formula	case	method	remark	surface deformation energy [eV]	energy cost of distorting the adsorbate from its free geometry to its adsorbed geometry [eV]	interaction energy between the deformed adsorbate and the deformed surface [eV]	non-local van der Waals contribution to the adsorption energy [eV]	ΔE_ZPE on adsorption [eV]	highest-frequency harmonic mode of the adsorbate [cm^-1]
HCl on non-crystalline SiO2 with 2.1 O–SiMe3 and 2.1 OH per nm²	not dissociated, surface concentration 0.69E14 cm-2	r2SCAN+rVV10	one small patch, and a learned potential made the glass; the surface is metastable, as it has a lower form	0.05	0.01	-0.47	-0.15	0.05	2539